Computed values

Compound & Space group & Theory & Result \\
\hline
lead yttrium oxide PbY$_2$O$_4$ & Fd$\bar{3}$m, no. 227 & r2SCAN shifted to the HSE06 gap & long-wavelength limit of the optical refractive index n$_∞$ 2.07; optical permittivity ε$_{opt}$ 4.30; n(589 nm) 2.14; Abbe's number 20; direct absorption onset at α = 1 μm⁻¹ 4.12 eV; calculated energy difference ΔE (absorption onset minus band gap) 0.01 eV \\
KMnTeO6 & P312 & r2SCAN shifted to the HSE06 gap & long-wavelength limit of the optical refractive index n$_∞$ 2.39; optical permittivity ε$_{opt}$ 5.70; n(589 nm) 2.25; Δn(λ → ∞) 0.732; birefringence (λ = 589 nm) 0.583; direct absorption onset at α = 1 μm⁻¹ 1.21 eV \\
cesium potassium bromide Cs$_4$KBr$_5$ & I4/mmm, no. 139 & r2SCAN+rVV10 shifted to the HSE06 gap & long-wavelength limit of the optical refractive index n$_∞$ 1.62; optical permittivity ε$_{opt}$ 2.62; n(589 nm) 1.64; Δn(λ → ∞) 0.000; birefringence (λ = 589 nm) 0.000; Abbe's number 38 \\
Na2CuP & Cmcm & r2SCAN shifted to the HSE06 gap & long-wavelength limit of the optical refractive index n$_∞$ 2.88; optical permittivity ε$_{opt}$ 8.31; Δn(λ → ∞) 0.853; birefringence (λ = 589 nm) 1.018; direct absorption onset at α = 1 μm⁻¹ 1.72 eV; calculated energy difference ΔE (absorption onset minus band gap) 0.41 eV \\